DFT results

When gaseous ScF⁺ (doublet, cation of: scandium monofluoride) is calculated with ωB97X-D3(BJ), the distance between Sc and F is 1.790 Å. We ran ωB97X-D3(BJ) on gaseous ScF2⁻ (singlet, anion of: scandium difluoride) and found that its centre-to-ligand Sc–F distance is 1.882 Å and its θ_F-Sc-F is 118 °.